DFT results

We ran DFT-r2SCAN on Sc5Y2N7 (R-3m, No. 166) ((0001) biaxial strain, ε_∥ = -2.25%, ε_⊥ = 0) and found that its mean nearest-neighbour distance is 2.264 Å, its minimum first-shell coordination distance d_min of N is 2.249 Å and its maximum first-shell bond length around nitrogen is 2.349 Å. When a freestanding sheet of nickelous chloride is calculated with DFT-PBEsol, the mean nearest-neighbour distance is 2.356 Å, the geometric thickness (center to center of the outermost atoms) is 2.574 Å, the lattice parameter a is 3.417 Å and the ⟨d⟩ from the Ni site to its 6 NNs is 2.356 Å. When a freestanding sheet of GaGe2SbS5 (constrained to the ScGe2SbS5 lattice) is calculated with DFT-PBE, the mean nearest-neighbour distance is 2.630 Å, the geometric thickness (center to center of the outermost atoms) is 12.25 Å and the ⟨d⟩ from the Ga site to its 6 NNs is 2.619 Å. When Ge2SeTe (P21/m, No. 11) (shear strain of +3.6% between the [010] and [100] directions) is calculated with r2SCAN+rVV10, the mean nearest-neighbour distance is 2.623 Å, the minimum first-shell coordination distance d_min of Te is 2.781 Å and the maximum first-shell bond length around tellurium is 3.401 Å. We ran DFT-PBEsol on SnHfO4 (Pmmm, No. 47) (constrained to the HfTiO4 lattice) and found that its mean nearest-neighbour distance is 2.018 Å and its ⟨d⟩ from the Sn site to its 6 NNs is 2.021 Å. We ran DFT-PBE on TiCoSi (Pnma) (on the lattice of ScCoSi) and found that its mean nearest-neighbour distance is 2.451 Å and its ⟨d⟩ from the Ti site to its 16 NNs is 2.985 Å. When In3GaN4 (Pm) (+1.2% shear strain between [010] and [100]) is calculated with DFT-r2SCAN, the mean nearest-neighbour distance is 2.054 Å, the minimum first-shell coordination distance d_min of Ga is 1.951 Å and the maximum first-shell bond length around gallium is 2.040 Å. We ran PBE+D3(BJ) on PtTaS4 (P2/m, No. 10) (constrained to the VPtS4 lattice) and found that its mean nearest-neighbour distance is 2.412 Å and its ⟨d⟩ from the Ta site to its 6 NNs is 2.443 Å. When Ru2Co2NiSi10 (Cm) (+3% biaxial strain in the (001) plane, other dimensions held) is calculated with DFT-PBEsol, the mean nearest-neighbour distance is 2.366 Å, the minimum first-shell coordination distance d_min of Co is 2.343 Å and the maximum first-shell bond length around cobalt is 2.401 Å. We ran DFT-PBEsol on carborundum (P3m1, No. 156) (+3% strain along [0001], no Poisson relaxation) and found that its mean nearest-neighbour distance is 1.897 Å, its minimum first-shell coordination distance d_min of C is 1.896 Å and its maximum first-shell bond length around carbon is 1.939 Å. When a freestanding sheet of ZrHfSe4 (+1.6% in-plane biaxial strain) is calculated with DFT-PBEsol, the mean nearest-neighbour distance is 2.676 Å, the geometric thickness (center to center of the outermost atoms) is 3.106 Å, the minimum first-shell coordination distance d_min of Se is 2.670 Å and the maximum first-shell bond length around selenium is 2.691 Å. When AgGaO2 (P63/mmc, No. 194) (constrained to the ScAgO2 lattice) is calculated with DFT-PBE, the mean nearest-neighbour distance is 2.117 Å and the ⟨d⟩ from the Ga site to its 6 NNs is 2.108 Å. We ran PBE+D3(BJ) on SnSSe (P3m1, No. 156) (constrained to the GeSSe lattice) and found that its mean nearest-neighbour distance is 2.569 Å and its ⟨d⟩ from the Sn site to its 6 NNs is 2.584 Å. We ran DFT-PBEsol on MoWO6 (Cmcm, No. 63) (-1.5% biaxial strain parallel to (001)) (remark: doubtful) and found that its mean nearest-neighbour distance is 1.798 Å and its minimum first-shell coordination distance d_min of Mo is 1.716 Å. We ran DFT-PBE on Li2TaNbO6 (R3) (+1.2% shear strain between [0001] and [1-100]) and found that its mean nearest-neighbour distance is 1.958 Å, its minimum first-shell coordination distance d_min of O is 1.899 Å and its maximum first-shell bond length around oxygen is 2.373 Å. We ran DFT-PBEsol on a sheet of TaMoS4 (+1.6% biaxial strain in its plane) and found that its mean nearest-neighbour distance is 2.425 Å, its geometric thickness (center to center of the outermost atoms) is 3.082 Å, its minimum first-shell coordination distance d_min of S is 2.420 Å and its maximum first-shell bond length around sulfur is 2.465 Å. We ran DFT-PBE on Ir3Si (Pm-3m, No. 221) (constrained to the Ni3Si lattice) and found that its mean nearest-neighbour distance is 2.480 Å and its ⟨d⟩ from the Ir site to its 12 NNs is 2.480 Å. We ran DFT-PBE on Ti5C2N3 (R-3m, No. 166) (constrained to the Zr5C2N3 lattice) and found that its mean nearest-neighbour distance is 2.294 Å and its ⟨d⟩ from the Ti site to its 6 NNs is 2.322 Å. When zirconium nitride fluoride (F-43m, No. 216) is calculated with DFT-PBEsol (remark: doubtful), the mean nearest-neighbour distance is 2.232 Å. We ran DFT-PBEsol on Cd5SeTe4 (R3m, No. 160) ((0001) biaxial strain, ε_∥ = +1.6%, ε_⊥ = 0) and found that its mean nearest-neighbour distance is 2.786 Å, its minimum first-shell coordination distance d_min of Te is 2.826 Å and its maximum first-shell bond length around tellurium is 2.837 Å. We ran DFT-PBEsol on Ruddlesden-Popper dibarium stannate (I4/mmm, No. 139) ((001) biaxial strain, ε_∥ = +3%, ε_⊥ = 0) and found that its mean nearest-neighbour distance is 2.258 Å, its minimum first-shell coordination distance d_min of O is 2.062 Å and its maximum first-shell bond length around oxygen is 2.144 Å. We ran DFT-PBEsol on silver fluoborate (Cmcm, No. 63) (constrained to the NaBF4 lattice) and found that its mean nearest-neighbour distance is 1.569 Å and its ⟨d⟩ from the Ag site to its 8 NNs is 2.479 Å. We ran DFT-r2SCAN on Sn3Ag11NiSb (Pm, No. 6) ((100) biaxial strain, ε_∥ = -3%, ε_⊥ = 0) and found that its mean nearest-neighbour distance is 2.802 Å, its minimum first-shell coordination distance d_min of Sb is 2.658 Å and its maximum first-shell bond length around antimony is 3.168 Å. We ran DFT-PBEsol on VTiNb2Se8 (C2/m, No. 12) ((001) biaxial strain, ε_∥ = +1.5%, ε_⊥ = 0) and found that its mean nearest-neighbour distance is 2.522 Å, its minimum first-shell coordination distance d_min of Se is 2.485 Å and its maximum first-shell bond length around selenium is 2.588 Å.